Computed values

Within MACE-MPA-0+D3(BJ) (machine-learned potential), Cs2NaTa3O9 (space group P-3m1) is found to have an elastic constant C<sub>44</sub> of 118.3 GPa, a Hill-averaged Poisson ratio of 0.241, a polycrystalline longitudinal sound velocity of 6.405 km s⁻¹, an isotropic aggregate V<sub>S</sub> of 3.740 km s⁻¹ and a θ<sub>D</sub> from the mean sound velocity of 518.3 K.

Within MACE-MPA-0 (machine-learned potential), BaZn<sub>2</sub>Si (space group R-3m) is found to have an elastic constant C<sub>44</sub> of 20.95 GPa, a Hill-averaged Poisson ratio of 0.298, a polycrystalline longitudinal sound velocity of 3.606 km s⁻¹, an isotropic aggregate V<sub>S</sub> of 1.935 km s⁻¹ and a θ<sub>D</sub> from the mean sound velocity of 220.8 K.

Within PET-OMat-S (machine-learned potential), Zr2TaSi2 (space group P4/mbm) is found to have an elastic constant C<sub>44</sub> of 108.0 GPa, a Hill-averaged Poisson ratio of 0.241, a polycrystalline longitudinal sound velocity of 5.973 km s⁻¹, an isotropic aggregate V<sub>S</sub> of 3.487 km s⁻¹ and a θ<sub>D</sub> from the mean sound velocity of 441.7 K.

Mn2YBiO6 (space group R3) was studied in PET-OMat-S (machine-learned potential), where its elastic constant C<sub>44</sub> equals 59.80 GPa, its Hill-averaged Poisson ratio equals 0.283, its polycrystalline longitudinal sound velocity equals 5.294 km s⁻¹, its isotropic aggregate V<sub>S</sub> equals 2.914 km s⁻¹ and its θ<sub>D</sub> from the mean sound velocity equals 416.9 K.

Within LDA, BaCaF2 (space group R-3m) is found to have an elastic constant C<sub>44</sub> of 20.82 GPa, a Hill-averaged Poisson ratio of 0.339, a polycrystalline longitudinal sound velocity of 4.654 km s⁻¹, an isotropic aggregate V<sub>S</sub> of 2.295 km s⁻¹ and a θ<sub>D</sub> from the mean sound velocity of 265.2 K.

Within MACE-MPA-0 (machine-learned potential), Ta<sub>2</sub>TiSi<sub>3</sub>C<sub>6</sub> (space group P3m1) is found to have an elastic constant C<sub>44</sub> of 51.23 GPa, a Hill-averaged Poisson ratio of 0.311, a polycrystalline longitudinal sound velocity of 6.347 km s⁻¹, an isotropic aggregate V<sub>S</sub> of 3.322 km s⁻¹ and a θ<sub>D</sub> from the mean sound velocity of 479.8 K.

Within PET-OMat-S (machine-learned potential), Au<sub>2</sub>SnSb (space group R-3m) (remark: doubtful: it relaxed to a cell whose proportions differ from the given one's by over 8%) is found to have an elastic constant C<sub>44</sub> of 35.64 GPa, a Hill-averaged Poisson ratio of 0.394, a polycrystalline longitudinal sound velocity of 2.861 km s⁻¹, an isotropic aggregate V<sub>S</sub> of 1.196 km s⁻¹ and a θ<sub>D</sub> from the mean sound velocity of 140.1 K.

Y2ScInN4 (space group P4/mmm) was studied in vdW-DF3-opt1, where its elastic constant C<sub>44</sub> equals 122.3 GPa, its Hill-averaged Poisson ratio equals 0.221, its polycrystalline longitudinal sound velocity equals 7.394 km s⁻¹, its isotropic aggregate V<sub>S</sub> equals 4.426 km s⁻¹ and its θ<sub>D</sub> from the mean sound velocity equals 615.4 K.

IrRhZnAl (space group F-43m) was studied in LDA, where its elastic constant C<sub>44</sub> equals 130.9 GPa, its Hill-averaged Poisson ratio equals 0.287, its polycrystalline longitudinal sound velocity equals 5.599 km s⁻¹, its isotropic aggregate V<sub>S</sub> equals 3.059 km s⁻¹ and its θ<sub>D</sub> from the mean sound velocity equals 432.2 K.

KNaAg2Se2 (space group P-3m1) was studied in PBEsol, where its elastic constant C<sub>44</sub> equals 13.49 GPa, its Hill-averaged Poisson ratio equals 0.295, its polycrystalline longitudinal sound velocity equals 3.307 km s⁻¹, its isotropic aggregate V<sub>S</sub> equals 1.782 km s⁻¹ and its θ<sub>D</sub> from the mean sound velocity equals 205.2 K.

Within PET-OMAD-S (machine-learned potential), AlB (space group R-3m) is found to have an elastic constant C<sub>44</sub> of 40.19 GPa, a Hill-averaged Poisson ratio of 0.239, a polycrystalline longitudinal sound velocity of 9.199 km s⁻¹, an isotropic aggregate V<sub>S</sub> of 5.385 km s⁻¹ and a θ<sub>D</sub> from the mean sound velocity of 808.2 K.

Ca<sub>2</sub>La<sub>4</sub>Pb<sub>2</sub>ON (space group I4/mmm) was studied in PET-OMat-S (machine-learned potential), where its elastic constant C<sub>44</sub> equals 43.94 GPa, its Hill-averaged Poisson ratio equals 0.253, its polycrystalline longitudinal sound velocity equals 3.902 km s⁻¹, its isotropic aggregate V<sub>S</sub> equals 2.244 km s⁻¹ and its θ<sub>D</sub> from the mean sound velocity equals 251.0 K.

Within PET-MAD-S 1.6 (machine-learned potential), GaB<sub>2</sub>P<sub>2</sub>Sb (space group P3m1) is found to have an elastic constant C<sub>44</sub> of 73.14 GPa, a Hill-averaged Poisson ratio of 0.202, a Vickers hardness predicted by an empirical model of 12.10 GPa, a polycrystalline longitudinal sound velocity of 6.814 km s⁻¹, an isotropic aggregate V<sub>S</sub> of 4.162 km s⁻¹ and a θ<sub>D</sub> from the mean sound velocity of 538.0 K.

Within PBEsol, NiSiGe (space group F-43m) is found to have an elastic constant C<sub>44</sub> of 50.76 GPa, a free-carrier plasma energy averaged over all directions of 6.200 eV, a directionally averaged resistivity–mean free path product of 11.02 10⁻¹⁶ Ω m², a Hill-averaged Poisson ratio of 0.363, a polycrystalline longitudinal sound velocity of 5.584 km s⁻¹ and an isotropic aggregate V<sub>S</sub> of 2.592 km s⁻¹.

ScAgCuAl (space group F-43m) was studied in HSE06, where its elastic constant C<sub>44</sub> equals 57.48 GPa, its Hill-averaged Poisson ratio equals 0.334, its polycrystalline longitudinal sound velocity equals 5.004 km s⁻¹, its isotropic aggregate V<sub>S</sub> equals 2.499 km s⁻¹ and its θ<sub>D</sub> from the mean sound velocity equals 327.9 K.

CuTl<sub>2</sub>PS<sub>2</sub> (space group I-4m2) was studied in PET-OMat-S (machine-learned potential), where its elastic constant C<sub>44</sub> equals 31.02 GPa, its Hill-averaged Poisson ratio equals 0.314, its polycrystalline longitudinal sound velocity equals 3.602 km s⁻¹, its isotropic aggregate V<sub>S</sub> equals 1.877 km s⁻¹ and its θ<sub>D</sub> from the mean sound velocity equals 214.6 K.